At the PET-MAD-S 1.6 (machine-learned potential) level, Nb2ZnGa5 (No. 65) shows a volume per atom of 16 Å³/atom.